DFT results

## zirconium zinc carbide Zr₃Zn₃C (No. 227)
r2SCAN meta-GGA results
magnetization M: 0.0 μ_B/atom

## beta-Br₂CsIPb
r2SCAN meta-GGA results
magnetization M: 0.0 μ_B/atom

## LiO₂Sb (No. 15)
r2SCAN+D4 results
magnetization M: 0.0 μ_B/atom

## Zr2(CN2)N2 (P-3m1)
r2SCAN+rVV10 results
magnetization M: 0.0 μ_B/atom

## strontium manganese oxide Sr₂MnO₄ (No. 139)
r2SCAN+U results
magnetization M: 0.0 μ_B/atom

## barium beryllium phosphide Ba₂Be₂P₃ (No. 12)
r2SCAN+rVV10 results
magnetization M: 0.0 μ_B/atom

## AlO₆Sb₃ (No. 36)
r2SCAN meta-GGA results
magnetization M: 0.0 μ_B/atom

## calcium scandium oxide CaSc₂O₄ (No. 62)
r2SCAN meta-GGA results
magnetization M: 0.0 μ_B/atom

## iron tin germanide Fe₃SnGe₂ (No. 191)
r2SCAN meta-GGA results
magnetization M: 0.0 μ_B/atom

## sodium nickel oxide NaNi₂O₄ (No. 7)
r2SCAN meta-GGA results
remark: the magnetic order is undecided
magnetization M: 0.0 μ_B/atom

## LaPt₃Al₂ intermetallic (No. 191)
r2SCAN meta-GGA results
magnetization M: 0.0 μ_B/atom

## TbNbO4 (C2/c)
r2SCAN+rVV10 results
remark: 4f moments left out
magnetization M: 0.0 μ_B/atom